{"compound": "Sc₂MgAl", "space_group": "Fm-3m", "method": "DFT (r2SCAN)", "ΔEf [eV per atom]": -0.30}
{"compound": "WCoPt₆", "space_group": "C2/m", "method": "DFT (r2SCAN)", "elastic tensor component C11 [GPa]": 396, "elastic tensor component C12 [GPa]": 216, "elastic tensor component C13 [GPa]": 177, "elastic tensor component C22 [GPa]": 368, "elastic tensor component C23 [GPa]": 232, "elastic tensor component C33 [GPa]": 393}
{"compound": "MgAmSi₂O₆", "space_group": "C2/c", "method": "DFT (r2SCAN)", "V/N [Å3/atom]": 11.7}
{"compound": "C₁₇H₁₈Br₂N₂O", "space_group": "C2/c", "method": "r2SCAN+rVV10", "electron occupation of the 2p subshell per carbon atom": 2.8, "mean energy of the filled carbon 2p states measured from the valence band edge [eV]": -5.48, "electron occupation of the 1s subshell per hydrogen atom": 0.7, "mean energy of the filled hydrogen 1s states measured from the valence band edge [eV]": -5.83, "electron occupation of the 2p subshell per oxygen atom": 4.6, "mean energy of the filled oxygen 2p states measured from the valence band edge [eV]": -3.61}
{"compound": "BaLaAuSe₃", "space_group": "Cmcm", "method": "r2SCAN+rVV10", "mean energy of the filled gold 5d states measured from the valence band edge [eV]": -3.62, "electron occupation of the 4p subshell per selenium atom": 4.9, "mean energy of the filled selenium 4p states measured from the valence band edge [eV]": -2.25}
{"compound": "K₃Al₂As₃", "space_group": "P2₁/m", "method": "r2SCAN + SOC", "r2SCAN band gap with spin-orbit coupling [eV]": 1.87}
{"compound": "Zn₄B₆O₁₂Te", "space_group": "I-43m", "method": "DFT (r2SCAN)", "shear modulus [GPa]": 87.9, "Young's modulus [GPa]": 228, "negative ratio of transverse to axial strain": 0.30, "calculated density [g/cm³]": 4.61, "K [GPa]": 190, "universal anisotropy index A^U": 0.10}
{"compound": "NaMn₆(P₃O₁₀)(P₂O₇)₂", "space_group": "P2₁/m", "method": "r2SCAN+U", "largest sphere-integrated spin magnetic moment [Bohr magnetons]": 4.27, "relative energy of the lowest-lying non-altermagnetic spin structure (lowest altermagnet taken as zero) [meV per magnetic atom]": -1.0}